Computed values

monoclinic La6C2NF3 in C2/m, No. 12 was studied in DFT (r2SCAN), where its ρλ product along the least favorable axis equals 28.2 ×10⁻¹⁶ Ω m².